Computed values

## Y₂Ir₂Zn (#71)
HSE results
average DOS within approximately ±0.2 eV of the Fermi level: 0.405 states/eV per atom

## LaRu₂AsP (#107)
SevenNet-0 (machine-learned potential) results
shear modulus (VRH average): 17.53 GPa
Young's modulus E in the Hill approximation: 49.83 GPa
elastic stiffness c11: 195.7 GPa
elastic stiffness c12: 110.1 GPa
elastic stiffness c13: 81.72 GPa
elastic stiffness c33: 100.8 GPa

## CaMgSi (P4/nmm)
PET-OMAD-S (machine-learned potential) results
remark: without LO-TO splitting
top zone-centre optical mode: 310 cm-1

## Ge₃CO₈ (#5)
r²SCAN results
remark: doubtful
harmonic mean of the directional hole effective masses: 5.165 mₑ

## Cs₃Cl₂Br (#164)
r²SCAN results
remark: without LO-TO splitting
top zone-centre optical mode: 137 cm-1

## HfMoC (Fmmm)
GGA-PBEsol results
longitudinal sound velocity vl (polycrystalline): 5.564 km/s
speed of sound (shear waves, polycrystal): 2.883 km/s
θD from elastic constants: 411.6 K

## B19 TiPt, +1% equibiaxial strain in (001)
EAM (force field) results
frequency of the lowest Γ-point optical mode (negative values denote imaginary frequencies): 53.80 cm-1

## MgTlSb (#129)
r²SCAN results
formation energy: -0.3 eV per atom